When Ni4VHfSi4 in Cmmm, no. 65 (at the lattice parameters of HfZrNi4Si4) is calculated with PBEsol+SOC, the density of electronic states g(E) within roughly 0.2 eV on either side of the Fermi level is 0.647 states/eV per atom, the largest local spin magnetic moment μ_spin is 1.196 μB and the maximum absolute site-resolved orbital moment m_orb is 0.003 μB.

We ran HSEsol on Pd2GaPb3 in Fmm2 and found that its density of electronic states g(E) within roughly 0.2 eV on either side of the Fermi level is 0.332 states/eV per atom.

We ran MS1 on InPt7 in Fm-3m, no. 225 (at the lattice parameters of Hg7In) and found that its density of electronic states g(E) within roughly 0.2 eV on either side of the Fermi level is 2.200 states/eV per atom.

When Ag3Hf in P4/nmm, no. 129 is calculated with LAK, the density of electronic states g(E) within roughly 0.2 eV on either side of the Fermi level is 0.387 states/eV per atom.

We ran hybrid DFT (HSE06) on Zn2Rh3Ba in P6/mmm, no. 191 (-3.6% (0001) biaxial strain) (remark: doubtful: the average over energy may be far from the value at the Fermi level itself, and can even change the other way) and found that its density of electronic states g(E) within roughly 0.2 eV on either side of the Fermi level is 0.411 states/eV per atom.

When Al3Cr4Ta in P4/mmm, no. 123 is calculated with rSCAN, the density of electronic states g(E) within roughly 0.2 eV on either side of the Fermi level is 0.361 states/eV per atom, the near-E_F spin polarization is -57.82 % and the largest local spin magnetic moment μ_spin is 3.028 μB.

When Y4Sb3Te in Pmm2, no. 25 is calculated with DFT (r2SCAN), the density of electronic states g(E) within roughly 0.2 eV on either side of the Fermi level is 0.343 states/eV per atom.

We ran BEEF-vdW on Co5Al in Amm2 (no spin) and found that its density of electronic states g(E) within roughly 0.2 eV on either side of the Fermi level is 2.190 states/eV per atom.

When Zn2Ni3Pt3 in Pmmm, no. 47 is calculated with DFT (LDA), the density of electronic states g(E) within roughly 0.2 eV on either side of the Fermi level is 1.084 states/eV per atom, the near-E_F spin polarization is -9.44 % and the largest local spin magnetic moment μ_spin is 0.401 μB.

We ran BEEF-vdW on Nb5Cu in P4/mmm and found that its density of electronic states g(E) within roughly 0.2 eV on either side of the Fermi level is 1.068 states/eV per atom.

We ran WC+SOC on PbIn2 in Fm-3m, no. 225 (remark: doubtful) and found that its density of electronic states g(E) within roughly 0.2 eV on either side of the Fermi level is 0.264 states/eV per atom.

We ran DFT (LDA) on Zn3Ga2RuLu3 in P-62m, no. 189 and found that its density of electronic states g(E) within roughly 0.2 eV on either side of the Fermi level is 0.861 states/eV per atom.

When niobium hemicarbide (Nb2C) in P-3m1, no. 164 is calculated with HSEsol, the density of electronic states g(E) within roughly 0.2 eV on either side of the Fermi level is 0.225 states/eV per atom and the Fermi velocity averaged over the Fermi surface is 3.875 10⁵ m/s.

We ran AM05 on Ag3CuAl4 in Pmmm and found that its density of electronic states g(E) within roughly 0.2 eV on either side of the Fermi level is 0.354 states/eV per atom.

When LaAgAuGa2 in P4/nmm (on the lattice of LaRhAuGa2) is calculated with DFT (PBEsol), the density of electronic states g(E) within roughly 0.2 eV on either side of the Fermi level is 0.564 states/eV per atom.

When In2S2Te in Immm, no. 71 is calculated with TM, the density of electronic states g(E) within roughly 0.2 eV on either side of the Fermi level is 0.214 states/eV per atom.

We ran DFT (r2SCAN) on AgPd3AuNi in P-6m2, no. 187 (remark: doubtful) and found that its density of electronic states g(E) within roughly 0.2 eV on either side of the Fermi level is 1.405 states/eV per atom, its near-E_F spin polarization is -74.25 % and its largest local spin magnetic moment μ_spin is 0.820 μB.

When Y8Pd in P-62m (-1.6% biaxial strain in the (0001) plane) is calculated with DFT (PBEsol), the density of electronic states g(E) within roughly 0.2 eV on either side of the Fermi level is 1.209 states/eV per atom, the strain energy per atom is 3.793 meV atom⁻¹ and the mean in-plane stress (negative in compression) is -1.393 GPa.

When Fe6N in P-31m, no. 162 is calculated with OFR2, the density of electronic states g(E) within roughly 0.2 eV on either side of the Fermi level is 0.853 states/eV per atom, the near-E_F spin polarization is -27.31 % and the largest local spin magnetic moment μ_spin is 2.163 μB.

We ran DFT (LDA) on NbZrSe2Te2 in P3m1, no. 156 and found that its density of electronic states g(E) within roughly 0.2 eV on either side of the Fermi level is 0.597 states/eV per atom.

When MoTa7 in I4/mmm, no. 139 is calculated with OFR2, the density of electronic states g(E) within roughly 0.2 eV on either side of the Fermi level is 1.223 states/eV per atom.

When Pt2W3Ta in Cmmm, no. 65 is calculated with r2SCAN+rVV10, the density of electronic states g(E) within roughly 0.2 eV on either side of the Fermi level is 0.511 states/eV per atom.

When SnSe2 in P63/mmc is calculated with rev-vdW-DF2, the density of electronic states g(E) within roughly 0.2 eV on either side of the Fermi level is 0.437 states/eV per atom and the energy per atom referenced to the P21/c structure is 111.3 meV atom⁻¹.

We ran vdW-DF3-opt1 on PtCoFe2La2B4 in C222, no. 21 (under uniaxial strain of +0.75% in the [001] direction) and found that its density of electronic states g(E) within roughly 0.2 eV on either side of the Fermi level is 0.493 states/eV per atom.

When SmKO2 in R-3m, no. 166 is calculated with BEEF-vdW, the density of electronic states g(E) within roughly 0.2 eV on either side of the Fermi level is 1.165 states/eV per atom, the Fermi velocity averaged over the Fermi surface is 0.608 10⁵ m/s, the near-E_F spin polarization is 100 % and the largest local spin magnetic moment μ_spin is 5.053 μB.

We ran DFT (r2SCAN) on LaCoH5 in Immm and found that its density of electronic states g(E) within roughly 0.2 eV on either side of the Fermi level is 0.100 states/eV per atom.

When AuPtSb2 in P-3m1, no. 164 is calculated with MS2, the density of electronic states g(E) within roughly 0.2 eV on either side of the Fermi level is 0.422 states/eV per atom and the Fermi velocity averaged over the Fermi surface is 6.888 10⁵ m/s.

We ran GAM on SnTiTe4 in P2/m and found that its density of electronic states g(E) within roughly 0.2 eV on either side of the Fermi level is 0.481 states/eV per atom.

We ran hybrid DFT (HSE06) on Y2Ru3Cu in R-3m and found that its density of electronic states g(E) within roughly 0.2 eV on either side of the Fermi level is 0.509 states/eV per atom.

When Nb8Ag in I4/mmm is calculated with DFT (r2SCAN), the density of electronic states g(E) within roughly 0.2 eV on either side of the Fermi level is 0.948 states/eV per atom, the polycrystalline shear modulus in the Voigt-Reuss-Hill approximation is 37.64 GPa, the modulus of elasticity (Hill average) is 105.2 GPa, the single-crystal elastic constant C11 is 211.4 GPa, the single-crystal elastic constant C12 is 167.1 GPa and the single-crystal elastic constant C13 is 131.8 GPa.

We ran DFT (LDA) on MoCu2Cl6 in R-3, no. 148 (+0.75% (0001) biaxial strain) and found that its density of electronic states g(E) within roughly 0.2 eV on either side of the Fermi level is 0.485 states/eV per atom, its near-E_F spin polarization is 99.98 % and its largest local spin magnetic moment μ_spin is 1.641 μB.

When Au2PSe in R-3m, no. 166 is calculated with HISS, the density of electronic states g(E) within roughly 0.2 eV on either side of the Fermi level is 0.348 states/eV per atom and the Fermi velocity averaged over the Fermi surface is 9.024 10⁵ m/s.